| Compound | Space group | System | Theory | Remark | Result |
|---|---|---|---|---|---|
| HfIrAl5 | P4/mmm | neutral Ir-on-Al antisite (11-fold site), 56-atom cell, from the pure elements | optB88-vdW | doubtful: it includes the strain energy of another functional's geometry | formation energy -0.33 eV |
| CdZn$_{4}$SeTe$_{4}$ | Imm2 | - | HSEsol | - | calculated band gap 1.81 eV |
| intermetallic Ba$_{2}$CaAu | R3m | - | r2SCAN+SOC | - | density of states within about 0.2 eV of the Fermi level 1.154 states/eV per atom; mean Fermi velocity 2.178 10⁵ m/s |
| Ca2PtNiN | P4/mmm | - | r2SCAN+rVV10 | - | density of states within about 0.4 eV of the Fermi level 0.360 states/eV per atom |
| barium tin niobium oxide BaSnNb$_{2}$O$_{8}$ | C2/m | - | HSE03 | - | calculated band gap 5.64 eV |
| hafnium zirconium niobium nitride HfZrNbN$_{2}$ | R3m | - | hybrid DFT (HSE06) | - | elastic constant C33 432.2 GPa; elastic constant C44 142.5 GPa; Poisson's ratio (Hill average) 0.265 |
| Ge$_{3}$Si$_{6}$C | R3m | - | SevenNet-l3i5 (machine-learned potential) | - | elastic constant C44 39.76 GPa; Poisson's ratio (Hill average) 0.302; Vickers hardness (empirical estimate) 5.714 GPa; longitudinal speed of sound in a polycrystal 6.225 km/s; transverse speed of sound in a polycrystal 3.314 km/s; elastic Debye temperature 411.7 K |
| Mg$_{2}$Zn$_{5}$STe$_{6}$ | R3m | - | DFT (PBEsol) | - | calculated widest gap near the Fermi level 0.496 eV; calculated gap between filled and empty levels 0.496 eV |
| Ba$_{2}$Zn$_{2}$PAsO | Cm | (010) surface, 8.1 Å film | DFT (PBEsol) | - | ionization potential 3.77 eV |
| Cs$_{2}$H$_{2}$SSe | P-1 | - | DFT (r2SCAN) | - | median energy of the optical transitions 8.255 eV |
| radium telluride RaTe | - | (110)-oriented film, about 13 Å thick, with Sr for the outermost Ra | DFT (r2SCAN) | - | electron affinity 2.74 eV |
| rubidium niobium chloride Rb$_{2}$NbCl$_{6}$ | Fm-3m | (111) surface, 17.2 Å film | DFT (r2SCAN) | - | mean distance to the nearest neighbour 2.659 Å; distance between the film's outermost nuclei 14.43 Å; shortest distance between two atoms 2.410 Å |
| NaO2Cl | C2/c | (110) surface, 12.9 Å film | DFT (r2SCAN) | - | ionization potential 5.05 eV |
| cadmium tin oxide CdSnO$_{3}$ | R3c | - | DFT (PBEsol) | - | lowest optical phonon at the zone centre (negative if imaginary) 93.41 cm⁻¹ |
| intermetallic HfZr$_{2}$ | P6/mmm | (10-10) surface, 17.1 Å film | DFT (r2SCAN) | - | density of states within about 0.2 eV of the Fermi level 0.897 states/eV per atom |
| intermetallic Ti$_{2}$NiAl$_{3}$ | P6$_{3}$/mmc | - | HISS | doubtful | volume 14.7 Å³/atom |
| scandium gallium aluminum oxide ScGa$_{2}$AlO$_{6}$ | C2/c | (001) surface, 5.2 Å film | BEEF-vdW | - | electron affinity 4.50 eV |
| Ag2In2Te3Se | C2 | - | PET-MAD-S 1.6+D3(BJ) (machine-learned potential) | - | shear modulus (Hill average) 11.77 GPa; Young's modulus (Hill average) 32.41 GPa; highest zone-centre vibration of the computed cell 193.4 cm⁻¹; energy of mixing from AgInTe2 and AgInSe2 in the I-42d structure 4.696 meV/atom; Poisson's ratio (Hill average) 0.376; longitudinal speed of sound in a polycrystal 3.165 km/s |
| PtPd$_{2}$Te$_{4}$Se$_{2}$ | Cm | - | HSEsol | doubtful: the average over energy may be far from the value at the Fermi level itself, and can even change the other way | density of states within about 0.4 eV of the Fermi level 0.279 states/eV per atom |
| indium aluminum phosphide In$_{2}$AlP$_{3}$ | Cmc2$_{1}$ | (110) surface, 11.9 Å film | DFT (LDA) | - | calculated band gap 1.47 eV |
| CuMnSeTe | Cm | neutral Se vacancy, 32-atom cell | PBEsol+DMFT | - | largest lasting moment of a d shell in the paramagnet 4.358 μB; largest instantaneous moment of a d shell 4.413 μB |
| iron copper oxide FeCuO$_{3}$ | R-3 | - | PET-OMat-S+D3(BJ) (machine-learned potential) | not the ground state | shear modulus (Hill average) 76.87 GPa; Young's modulus (Hill average) 202.1 GPa; elastic constant C11 291.4 GPa; elastic constant C12 145.4 GPa; elastic constant C13 127.9 GPa; elastic constant C33 256.5 GPa |
| KRbSn$_{2}$S$_{2}$O | C2/m | - | hybrid DFT (HSE06) | - | hole mass (harmonic mean over directions) 0.323 m_e |
| lithium manganese fluoride LiMnF$_{4}$ | P2$_{1}$/c | (010) surface, 11.6 Å film | HISS | - | calculated band gap 5.21 eV |